Computed values

Q: What does HSE06 ΔSCF on r2SCAN+rVV10 geometries give for a Cl atom (bonded to Si of the surface; Cl-surface Si 2.08 Å) of reacted Cl2 (split into 2 × Cl (on Si)) on Cl-terminated Si(100)-(2×1) (one Cl per dimer atom) (surface coverage 0.85 nm⁻²) (remark: not checked against measurements; other products may be lower)?
A: The Cl 2p3/2 core-level shift (CLS) from Cl bonded to Cl in the free Cl$_{2}$ molecule is -3.46 eV.